compound & system & theory & remark & shortest Co–Co distance [Å] & minimum Co–W nearest-neighbour separation [Å] & shortest W–W distance [Å] \\
\hline
a-Co$_{35}$W$_{65}$ & rapid quench from the liquid, moments initialised ferromagnetically & DFT (PBEsol) & not fully relaxed; a learned potential made the glass & 2.23 & 2.21 & 2.41 \\